Computed values

bixbyite indium sesquioxide [Ia-3], O-site Br (Br_O), charge +2, spin 1/2, about C1 symmetry, nucleus: Br with 1 O at 2.36 Å and 4 In at 2.48 to 2.97 Å, part of the defect, 2.36 Å from the atom with the most spin by HSE06 (remark: the isotropic part lacks core polarization) → principal ⁷⁹Br hyperfine value (smallest in size) 196 MHz, principal ⁷⁹Br hyperfine value (middle in size) 197 MHz, principal ⁷⁹Br hyperfine value (largest in size) 827 MHz